DFT results

compound, system, method, remark, result
"SiMe3(NMe2) adsorbed on TiN(111), with a full layer of O in the places of the next N", molecularly adsorbed at 1.08 per nm², r²SCAN+rVV10, not checked against measurements; an idealized termination; a bond of the surface opens, adsorption energy (negative if bound) -1.30 eV
"H2O on the silicon-terminated IrSi(011) surface, Miller index referred to axes b < a < c", -, RPBE//rev-vdW-DF2, the same calculation in rev-vdW-DF2 missed its lab check, adsorption energy (negative if bound) -0.33 eV
adsorbed NH2 on amorphous HfO2 at an OH coverage of 6.7 groups per nm², molecularly adsorbed at 0.84 per nm², ωB97M-V//r²SCAN+rVV10, "not checked against measurements; one small patch, and a learned potential made the glass; at best metastable, as a reacted form is lower in r2SCAN+rVV10", adsorption energy (negative if bound) -0.91 eV
"MoO2Cl2* on H-precovered Mo(321), 10.8 H nm⁻²", lateral cell area: 1.11 nm², RPBE//rev-vdW-DF2, the same calculation in rev-vdW-DF2 missed its lab check on clean surfaces; a pose with a barely broken bond is lower; an adsorbed state may be short-lived; it may split as it lands, adsorption energy (negative if bound) -2.11 eV; change in adsorption energy from the clean surface (positive if weaker) 2.04 eV